Compound  Space group  System  Method  Result
Sr2SiSe2S2  P21/m  electron carriers  HSE06 with spin–orbit coupling  Seebeck coefficient at 900 K (doping 1e+18 per cm³) -643 μV/K; Seebeck coefficient at 900 K (doping 1e+19 per cm³) -445 μV/K; Seebeck coefficient at 900 K (doping 1e+20 per cm³) -254 μV/K; Seebeck coefficient at 900 K (doping 1e+21 per cm³) -113 μV/K
FeSeS  P21/c  -  r2SCAN  rms displacement along one axis at 298 K (Fe) 0.053 Å; rms displacement along one axis at 298 K (Se) 0.056 Å; rms displacement along one axis at 298 K (S) 0.059 Å
intermetallic YMg2ZrAu4  P4/mmm  -  PBEsol with spin–orbit coupling  highest phonon energy 31 meV
Bi6TeO12  R-3  p-type conduction  r2SCAN with spin–orbit coupling  Seebeck coefficient at 600 K (doping 1e+18 per cm³) 746 μV/K; Seebeck coefficient at 600 K (doping 1e+19 per cm³) 548 μV/K; Seebeck coefficient at 600 K (doping 1e+20 per cm³) 350 μV/K; Seebeck coefficient at 600 K (doping 1e+21 per cm³) 160 μV/K